{"formula": "MoWNbC₃", "sg": "Amm2", "xc": "LAK", "density of states within about 0.2 eV of the Fermi energy [states/eV per atom]": 0.491}
{"formula": "LaYCuZn", "sg": "F-43m", "case": "on the lattice of LaYAgZn", "xc": "PBEsol", "density of states within about 0.2 eV of the Fermi energy [states/eV per atom]": 1.015, "avg. Fermi velocity vF [10⁵ m/s]": 3.094}
{"formula": "WNb₄C₂N₃", "sg": "P-6m2", "xc": "LDA", "density of states within about 0.2 eV of the Fermi energy [states/eV per atom]": 0.356}
{"formula": "ScGeO", "sg": "P4/nmm", "xc": "r²SCAN", "remark": "doubtful", "density of states within about 0.2 eV of the Fermi energy [states/eV per atom]": 0.356}